compound  space group  system  method  remark  result  experiment
Ce2PtRh5B2  I4/mmm  -  PBEsol  -  formation enthalpy -0.72 eV per atom  -
IrNiGe2Si2  R-3m  -  PBEsol+DMFT  -  largest paramagnetic-state d-shell local moment at long times 0.029 μ_B; instantaneous d-shell moment (maximum over sites) 0.988 μ_B; quasiparticle mass enhancement 1.038  -
Ca2MnI6  P-31m  at 0.5 GPa  HSE06  -  maximum spin magnetic moment on a single atom 4.637 μ_B  -
VSn4  I-42m  -  optPBE-vdW  -  net spin moment 0.00 μ_B/atom  -
Li2NiBr5  Cm  -1.6% biaxial strain in the (010) plane  PET-OMat-S (machine-learned potential)  -  mean atomic volume 26.2 Å3/atom  -
C18H4Cl4As4S4  P-1  -1.5% uniaxial strain along [001]  r²SCAN+D4  doubtful  hole effective mass (harmonic mean over directions) 2.443 m0  -
La8P3NS3  R-3m  +1% biaxial strain in the (10-10) plane  PET-OMat-S (machine-learned potential)  -  E_strain 2.413 meV atom⁻¹; average of the two in-plane principal stresses (tension taken as positive) 1.352 GPa  -
Cd2Zn4SeTe5  P3m1  -  PBEsol  -  lowest zone-centre optic mode frequency (negative when imaginary) 21.80 cm^-1  -
AgCuIn2S4  Ama2  -  r2SCAN  -  density 4.819 g/cm^3; avg. NN distance rNN 2.394 angstrom; lattice parameter along the a axis 8.023 angstrom; length of lattice vector b 8.021 angstrom; lattice parameter c 11.34 angstrom  -
TaCr2C2  R-3m  -  MACE-MPA-0 (machine-learned potential)  without LO-TO splitting  highest phonon wavenumber at q = 0 (without LO–TO splitting) 616 cm^-1  -
Np2Rh2Al  P4/mbm  -  r2SCAN  -  calculated band gap 0.00 eV  -
rhombohedral S  R-3  -  evGW@r²SCAN  -  E_onset (α = 10 μm⁻¹) 5.467 eV; spectral reflectance at 589 nm 14.18 %; index of refraction at 589 nm 2.208; k at 589 nm 0.000; index of refraction at 193 nm 2.885; k at 193 nm 1.320  S (amorphous): refractive index 1.998 (at 589 nm, 298 K)
Ca2Au4GaGe3  P-4m2  -  PBEsol  -  mean atomic volume 20.0 Å3/atom  -
Ag2Se3  Immm  -  r2SCAN  -  mean atomic volume 22.7 Å3/atom  -
C5H12Se4  I-4  -  v2-sregTM  doubtful  hole effective mass (harmonic mean over directions) 4.215 m0  -
Se2S  P21  -  DD-r²SCANH  -  calculated direct band gap 2.319 eV  -
SnSi2O6  C222  -  r2SCAN  -  hole effective mass (harmonic mean over directions) 1.955 m0  -
Hg6S4SeTe  P3m1  on the lattice of Cd6S4SeTe  r2SCAN  -  avg. NN distance rNN 2.581 angstrom; average distance from the Hg site to its 4 nearest neighbors 2.619 angstrom  -
Xe  Im-3m  -  r2SCAN  doubtful: it includes the strain energy of another functional's geometry  total energy relative to the hexagonal close-packed (A3) phase 6.84 meV atom⁻¹  -
ordered CoGa0.8Al0.2  P4/mmm  +1.5% uniaxial strain along [110]  PBEsol  doubtful: the average over energy may be far from the value at the Fermi level itself, and can even change the other way  electronic density of states near the Fermi level (within about 0.2 eV) 0.615 states/eV per atom  -
Ba2Ni2Al  Immm  on the lattice of Ca2Ni2Al  BEEF-vdW  -  electronic density of states near the Fermi level (within about 0.2 eV) 0.732 states/eV per atom  -
BaZnSb2  P4/nmm  +2.4% biaxial strain in the (001) plane  r²SCAN+SOC  doubtful  electronic density of states near the Fermi level (within about 0.2 eV) 0.146 states/eV per atom  -
Cu2CdSnTe4  Aem2  -  r²SCAN+SOC  doubtful: it includes the strain energy of another functional's geometry  formation enthalpy -0.21 eV per atom  -
Rb2CaF2I2  I4/mmm  -  PBEsol  -  CBM effective mass 0.33 m0  -
Pb5HgS6  C2/m  -  HSE06  -  distance from lead to the closest atom in its first coordination shell 2.838 angstrom; maximum first-shell bond length around lead 3.160 angstrom  -
Ca4AgSnN2  Amm2  +2.4% uniaxial strain along [001], other dimensions held  PBEsol  -  electronic density of states near the Fermi level (within about 0.2 eV) 0.299 states/eV per atom; E_strain 2.573 meV atom⁻¹; uniaxial normal stress (compression negative) 1.724 GPa  -
tetragonal BaTiO3  P4mm  +1.2% uniaxial strain along [110]  GW (G0W0@PBE)  -  calculated band gap 3.28 eV  unstrained BaTiO3 (tetragonal, P4mm): band gap 3.3 eV
Ta3TiW2C3  P3m1  -  WC  -  electronic density of states near the Fermi level (within about 0.2 eV) 0.480 states/eV per atom  -
C7H10Se5  P1  -  r²SCAN+rVV10  -  formation enthalpy 0.08 eV per atom  -
Mg2AuAlTe4  I-42m  on the lattice of Mg2AgAlTe4  HSE06  -  calculated direct band gap 1.960 eV  -
V3CuN  Pm-3m  -  LDA  -  bulk elastic modulus 252 GPa  -
InGeP  P3m1  -  B1WC  -  calculated direct band gap 0.792 eV  -